* SnGeCSi5 in Cm, #8: GFN1-xTB (tight binding) (remark: doubtful: the cell and its end members may not have kept one structure) SnGe2Si5–SnC2Si5 mixing energy (Cm endmembers as reference) 35.41 meV/atom